First-principles data

Compound; Case; Theory; Remark; Potential energy referenced to the undisturbed surface and a distant projectile [eV]
uncovered W(100) substrate; one impact of a neutral 25 eV He atom, incident along the normal, on a line that passes 1.41 Å from W at the top and 1.74 Å from W at the top, slab at 0 K, at the moment of the greatest force on the projectile; r²SCAN; "not checked against measurements; one trajectory, not a mean"; 20.17